| Crystal | Symmetry | Case | Method | Binding energy of a single interstitial H atom [eV] | Partial atomic volume of a single added H atom [Å3] | Total magnetic moment of the cell with one extra H atom relative to the pristine cell [μB] |
|---|---|---|---|---|---|---|
| VRe2Si2 | I4/mmm | hydrogen at an interstitial site | DFT-PBEsol | -0.53 | 3.0 | 0.00 |